Calculated properties

one H sitting in an O vacancy of amorphous In-Y oxide having In:Y = 5:1 by DD-PBE0 (remark: a learned potential made the glass; not checked against measurements) -> σ over sites of the H insertion energy per atom, from H2 gas into the vacancy, empty charge state 0, filled charge state +1, EF = CBM 0.39 eV, σ over sites of the H insertion energy per atom, from H2 gas into the vacancy, empty charge state +2, filled charge state +1, EF = CBM 0.25 eV